With r2SCAN ΔSCF on r2SCAN+rVV10 geometries, we obtain for a surface Cu atom (bonded to O, and to N of the adsorbate; 0.4 Å below the adsorbate-free surface's top heavy atom) beside reacted SiH3(NiPr2) (split into C6H16NSi (on Cu and O) and H (on Cu)) on bare Cu2O(111) (coverage 0.81 per nm²) (remark: its lab check passed, but had no case like this; another termination may be more stable; the surface is metastable, as it has a lower form; includes a rearrangement of the slab; other products may be lower; less sure for a transition metal in a compound) a core-level Cu 2p3/2 binding-energy shift (relative to the substrate's own line) of 0.51 eV, an initial-state part of the Cu 2p3/2 shift (relative to the substrate's own line) of -0.14 eV and a final-state (screening) part of the Cu 2p3/2 shift (relative to the substrate's own line) of 0.65 eV.